HI on I-precovered Mo(321) (5.4 I/nm²), 1.11 nm² cell / r²SCAN+rVV10//rev-vdW-DF2 (remark: the same calculation in rev-vdW-DF2 missed its lab check on clean surfaces) / adsorption energy (negative values indicate binding) -0.30 eV
AlH3(N(CH3)3) adsorbed on Ir(111) precovered with 3.1 acac per nm², 1.61 nm² cell, acac: acetylacetonate / RPBE//rev-vdW-DF2 (remark: the same calculation in rev-vdW-DF2 missed its lab check on clean surfaces; a bond is so stretched that an adsorbate may be little more than its pieces; the layer rearranges into a higher form than its reference, and a lower one may exist; an adsorbed state may be short-lived; it may split as it lands; the layer has a lower arrangement that the search missed; the search may have missed a lower arrangement of the layer) / adsorption energy (negative values indicate binding) -1.21 eV